1. ZnAu3Sc2Mg2 (space group P-4m2), neutral missing Au atom (v(Au)) (site 3 of 3), vs. pure elements, 32 atoms/cell: HSE06 (remark: doubtful: it includes the strain energy of another functional's geometry) E_f 2.1 eV
2. (100) Ni2YbSi2 surface (space group I4/mmm), film thickness 7.8 Å: optB86b-vdW work function 4.3 eV
3. ZnPtBa (space group P6_3/mmc), neutral missing Pt atom (v(Pt)), vs. pure elements, 24 atoms/cell: OFR2 (remark: doubtful: it includes the strain energy of another functional's geometry) E_f 1.9 eV
4. AlAgTe2 (space group P-4m2): PET-OMat-S+D3(BJ) (machine-learned potential) isotropic shear modulus μ (Hill approximation) 13.88 GPa, Hill-averaged Young's modulus 38.03 GPa, elastic stiffness constant C11 73.49 GPa, elastic stiffness constant C12 28.57 GPa, elastic stiffness constant C13 42.46 GPa, elastic stiffness constant C33 65.98 GPa
5. K2TiS3 (space group C2/c): r2SCAN a-axis length 11.72 Å, b 8.337 Å, c 6.537 Å
6. Ti3Hf2CN4 (space group I4mm), O-on-N substitution (O(N)) (site 2 of 4), 1-in-20 replacement: SevenNet-0 (machine-learned potential) substitutional energy -1.4 eV
7. Cd4ZnSe2S3 (space group C2): PBEsol+D3 median optical transition energy 4.915 eV
8. SnAu2Gd2 (space group P4/mbm), Bi-on-Sn substitution (Bi(Sn)), 1-in-6 replacement: r2SCAN N(E) within ~0.4 eV of EF 0.475 states/eV per atom, spin polarization ratio near the Fermi energy -2.57 %, net magnetic moment of the simulation cell (spin only) 86.94 μB, largest atomic spin magnetic moment 7.120 μB
9. (100) Cs2GeCl4Br2 surface (space group I4/mmm), film thickness 11.1 Å: PBEsol E_vac − E_VBM 6.6 eV
10. RuRhAl2 (space group Fm-3m), (110) surface, 10.5 Å film: HSE06 (remark: doubtful: it includes the strain energy of another functional's geometry) surface energy γ 2.5 J/m^2
11. PtLa (space group Cmcm), neutral La antisite on the Pt site (La(Pt)), 24-atom supercell, La-rich conditions: PET-MAD-S 1.6 (machine-learned potential) E_f 1.5 eV
12. SnGe8Si3 (space group Cm), neutral missing Ge atom (v(Ge)) (site 6 of 8), supercell of 24 atoms: r2SCAN displacement d_max of the most displaced host atom 1.945 Å
13. (0001) NiFe4Mn2 surface (space group R-3m), film thickness 13.9 Å: MACE-MPA-0 (machine-learned potential) surface energy γ 2.1 J/m^2
14. (10-10) Sn2RhLa6 surface (space group P-62m), film thickness 7.3 Å: BLYP work function 1.6 eV
15. (100) SnInPd3 surface (space group C2/m), film thickness 4.9 Å: PBEsol work function 4.6 eV
16. ZrHf5N5 (space group C2/m), neutral missing Hf atom (v(Hf)) (site 3 of 3), vs. pure elements, 33 atoms/cell: HSE06 (remark: doubtful: it includes the strain energy of another functional's geometry) E_f 2.8 eV